DFT results

Q: What does rev-vdW-DF2 give for SiBrCl3 adsorbed on the Si-terminated Mo5Si3(110) surface?
A: The internal Cl-Si bond length of the adsorbate is 2.04 Å and the internal Si-Br bond length of the adsorbate is 2.21 Å.